Simulation summary

Pd2O5S (P222)
functional: r²SCAN+rVV10
V/N: 12.2 A^3/atom

Pd6B (P-3m1), no spin
functional: r2SCAN
V/N: 14.2 A^3/atom